DFT results

Eliashberg theory (on r2SCAN's linear response, with PBEsol's spin-orbit correction) predicts that Sn6SbAs7 (space group R-3) (spin-orbit: if heavy) has a clean-limit coherence length (r2SCAN, with any SOC correction) of 190 nm, a superconducting gap variation across the Fermi surface (r2SCAN, SOC-corrected where applicable) of 27 % and a λ_ep⟨(ħω)²⟩ in r²SCAN, including any correction for spin–orbit coupling of 129 meV². rev-vdW-DF2 gives PbGe2Te4 (space group R-3m) a mass per unit volume of 6.98 g/cm³, a signed distance to the hull of all other phases (positive above) of 75 meV/atom and an electronic density of states at the Fermi level N(E_F) of 0.68 per eV per atom.